Ga4Te2SeS, sheet / HSE06+D3(BJ) (remark: doubtful) / IP: 6.0 eV
TeSe in C2 / DFT-PBE / closest atom–atom distance: 2.633 Å